LiOsB in Fddd
functional: r2SCAN meta-GGA
crystal density: 9.41 g/cm^3
cohesive energy: 5.48 eV per atom
DOS(EF): 0.34 per eV per atom

magnesium dimolybdate (MgMo2O7) in R-3m, #166
functional: r²SCAN+U
crystal density: 2.61 g/cm^3
formation energy ΔEcp relative to the most competing phases: 22 meV per atom

cesium tetrachlorochromate(II) (Cs2CrCl4) in Cmce, #64
functional: r²SCAN+U+rVV10
crystal density: 3.49 g/cm^3
formation energy ΔEcp relative to the most competing phases: -14 meV per atom

indium(I) bromide (InBr) in Fm-3m, #225
functional: r²SCAN+rVV10
crystal density: 4.60 g/cm^3
cohesive energy: 2.73 eV per atom
expt.: InBr (Cmcm): density = 4.98 g/cm³

Lu-Ni-Al compound LuNiAl4 in Cmcm, #63
functional: DFT (PBE)
crystal density: 5.60 g/cm^3
formation energy ΔEcp relative to the most competing phases: -1 meV per atom
cohesive energy: 4.29 eV per atom
DOS(EF): 0.32 per eV per atom

Cu2FeCrS4 in I-4
functional: r2SCAN meta-GGA
crystal density: 4.17 g/cm^3
cohesive energy: 4.02 eV per atom
DOS(EF): 0.40 per eV per atom

KMn4AsSe3 in C2/m, #12
functional: r²SCAN+rVV10
crystal density: 4.48 g/cm^3
formation energy ΔEcp relative to the most competing phases: 35 meV per atom
cohesive energy: 3.76 eV per atom

AcPtH5 (actinium platinum hydride) in P21, #4
functional: r2SCAN meta-GGA
crystal density: 8.77 g/cm^3
formation energy ΔEcp relative to the most competing phases: 22 meV per atom
cohesive energy: 3.53 eV per atom

lithium hydroxide (LiOH) in P4/nmm, #129
functional: r²SCAN+D4
crystal density: 1.54 g/cm^3
formation energy ΔEcp relative to the most competing phases: 5 meV per atom
expt.: density = 1.46 g/cm³

Y3O3ICl2 in C2/m, #12
functional: r²SCAN+rVV10
crystal density: 4.52 g/cm^3
formation energy ΔEcp relative to the most competing phases: 24 meV per atom
cohesive energy: 6.18 eV per atom

NH4SnI5 in P-42m, #111, nonmagnetic calculation
functional: r2SCAN meta-GGA
crystal density: 3.07 g/cm^3
cohesive energy: 2.56 eV per atom

PdTa2S6 (palladium tantalum sulfide) in C2/m, #12
functional: rev-vdW-DF2
crystal density: 6.29 g/cm^3
formation energy ΔEcp relative to the most competing phases: -24 meV per atom
DOS(EF): 0.14 per eV per atom